DFT results

At the r2SCAN+rVV10 shifted to the HSE06 gap level, monoclinic Cs2MnP2Se6 (P2_1/c) shows a RI (long-wavelength limit) of 2.27, a high-frequency relative permittivity of 5.16, a n at 589 nm of 2.40, a long-wavelength birefringence of 0.224, a Δn at 589 nm of 0.270 and a lowest photon energy with direct absorption coefficient α_dir ≥ 1 μm⁻¹ of 2.80 eV.